Computed values

WMoN in P4/nmm | SG4 | D(E) averaged from about 0.2 eV below to about 0.2 eV above EF: 0.406 states/eV per atom
NbRh₂Al₃ in P4/mmm, (001) biaxial strain, ε = +1% | r²SCAN+rVV10 | D(E) averaged from about 0.2 eV below to about 0.2 eV above EF: 0.376 states/eV per atom | energy relative to the unstrained structure: 2.571 meV atom⁻¹ | mean in-plane normal stress in the tension-positive convention: 2.856 GPa
ZrTaSnS₆ in P3m1 | HISS | D(E) averaged from about 0.2 eV below to about 0.2 eV above EF: 0.222 states/eV per atom
TaSi in I4₁md | HSE06 | D(E) averaged from about 0.2 eV below to about 0.2 eV above EF: 0.655 states/eV per atom | average band velocity magnitude at EF: 2.870 10⁵ m/s
TiInSb in P4/nmm | r²SCAN | D(E) averaged from about 0.2 eV below to about 0.2 eV above EF: 0.828 states/eV per atom | Drude ħω_p (rms average over x, y and z): 4.362 eV | ωp (basal plane): 4.568 eV | c-axis Drude plasma frequency: 3.917 eV | direction-averaged resistivity scaling figure of merit (ρ0λ): 11.64 10⁻¹⁶ Ω m² | ab-plane ρ × λ: 11.01 10⁻¹⁶ Ω m²
AlTe in F-43m | TASK | D(E) averaged from about 0.2 eV below to about 0.2 eV above EF: 1.070 states/eV per atom | average band velocity magnitude at EF: 4.578 10⁵ m/s
WMo₇ in I4/mmm | WC | D(E) averaged from about 0.2 eV below to about 0.2 eV above EF: 0.604 states/eV per atom
LaIr₂Zn₂ in I4/mmm | vdW-DF3-opt2 | D(E) averaged from about 0.2 eV below to about 0.2 eV above EF: 0.424 states/eV per atom
TaZn2Sb in I-4m2 | PBEsol | D(E) averaged from about 0.2 eV below to about 0.2 eV above EF: 0.182 states/eV per atom | average band velocity magnitude at EF: 3.727 10⁵ m/s | Hill-averaged shear modulus GH: 72.98 GPa | modulus of elasticity (Hill average): 184.8 GPa | elastic tensor component C11: 205.5 GPa | elastic tensor component C12: 108.9 GPa
RuAuZn₂ in Fm3̄m | rMS-RPBEl | D(E) averaged from about 0.2 eV below to about 0.2 eV above EF: 0.385 states/eV per atom | average band velocity magnitude at EF: 5.659 10⁵ m/s
Ir₄Fe in R3̄m | PBEsol | D(E) averaged from about 0.2 eV below to about 0.2 eV above EF: 1.005 states/eV per atom | spin polarisation of the electronic states near the Fermi level: -4.52 % | Hill-averaged shear modulus GH: 208.5 GPa | modulus of elasticity (Hill average): 517.2 GPa | elastic tensor component C11: 659.9 GPa | elastic tensor component C12: 198.0 GPa
CuS₂ in Pnnm | r²SCAN+D3(BJ) | D(E) averaged from about 0.2 eV below to about 0.2 eV above EF: 0.414 states/eV per atom
ZrMo₃N₂ in Amm2 | mBEEF | D(E) averaged from about 0.2 eV below to about 0.2 eV above EF: 0.565 states/eV per atom
Ti₃WCN₃ in P4/mmm | PBEsol | D(E) averaged from about 0.2 eV below to about 0.2 eV above EF: 0.428 states/eV per atom | Hill-averaged shear modulus GH: 198.4 GPa | modulus of elasticity (Hill average): 494.1 GPa | elastic tensor component C11: 664.6 GPa | elastic tensor component C12: 176.0 GPa | elastic tensor component C13: 127.0 GPa
Sn₃Ge₅ in Cm, (001) biaxial strain, ε = +3% | N12 | D(E) averaged from about 0.2 eV below to about 0.2 eV above EF: 0.076 states/eV per atom
HfV₃P₂ in I4mm, +1.5% equibiaxial strain in (110), other strain components zero | r²SCAN+SOC | D(E) averaged from about 0.2 eV below to about 0.2 eV above EF: 0.742 states/eV per atom | energy relative to the unstrained structure: 9.568 meV atom⁻¹ | mean in-plane normal stress in the tension-positive convention: 6.988 GPa